First-principles data

[GGA-PBEsol] AlCo (R-3m, no. 166), neutral Co vacancy defect, cell size N_atoms = 32 (remark: doubtful): net spin moment of the cell = 8.092 μB
[GGA-PBE] Mo3Se2S4, ultrathin sheet: ionization energy = 5.69 eV
[rev-vdW-DF2] CrAsBr (P3m1, no. 156): density of states within about 0.4 eV of the Fermi level = 0.441 states/eV per atom, spin polarisation near the Fermi level = 69.33 %, largest spin moment on one atom = 2.451 μB
[GGA-PBEsol] BiInIr(110) surface (F-43m, no. 216), 6.8-Å-thick slab (remark: doubtful: it includes the strain energy of another functional's geometry): surface energy = 0.93 J/m2
[MACE-MPA-0 (machine-learned potential)] In4GaSb5 (I-4m2): volume = 34.8 Å³/atom
[GGA-PBEsol] BaCu2As2 (I4/mmm), (100) surface, 4.2 Å film: work function = 3.19 eV
[GGA-PBEsol] ZrHfO4 (P21, no. 4), substitutional Sc impurity at the Zr site, 1 of 4 replaced (remark: doubtful): net spin moment of the cell = 0.218 μB, largest spin moment on one atom = 0.031 μB
[PET-MAD-S 1.6 (machine-learned potential)] SnGe (Pmna, no. 53): volume = 28.9 Å³/atom